{"compound": "Me-amd* + N2H4* → HMe-amd* + NH2NH* on the Rh(111) surface", "system": "HMe-amd: N,N'-dimethylacetamidine, Me-amd: N,N'-dimethylacetamidinate", "method": "optB88-vdW//rev-vdW-DF2", "remark": "the same calculation in rev-vdW-DF2 missed its lab check", "activation barrier with respect to the separately adsorbed reactants [eV]": 0.55}
{"compound": "reaction Ru(EtCp)2* + O* → Ru(EtCp)* + cyclo[C(CH2CH3)(O)CHCHCHCH]* on Ru(0001) precovered with 5.0 O per nm²", "system": "supercell area of 1.59 nm²", "method": "RPBE//rev-vdW-DF2", "remark": "DFT didn't follow the whole path", "activation barrier with respect to the separately adsorbed reactants [eV]": 2.43}
{"compound": "reaction MoO2Cl2* + Si* → MoO2Cl* + SiCl* on Mo(110) precovered with 10.7 Si per nm²", "system": "supercell area of 1.12 nm²", "method": "RPBE//rev-vdW-DF2", "remark": "an adsorbed state may be short-lived; the surface itself rearranges", "activation barrier with respect to the separately adsorbed reactants [eV]": 0.81}
{"compound": "surface reaction CH2CHCHCH2(ads) + O(ads) → CH2CHCCH2(ads) + OH(ads) on Ir(111)", "method": "optB88-vdW//rev-vdW-DF2", "remark": "the same calculation in rev-vdW-DF2 missed its lab check; a lower path, on which other bonds change too, may exist", "activation barrier with respect to the separately adsorbed reactants [eV]": 1.65}
{"compound": "the reaction 2 NH* → NH2* + N* on Mo/N-terminated β-Mo2N(001)", "method": "optB88-vdW//rev-vdW-DF2", "remark": "the same calculation in rev-vdW-DF2 missed its lab check; a much lower path may exist", "activation barrier with respect to the separately adsorbed reactants [eV]": 2.06}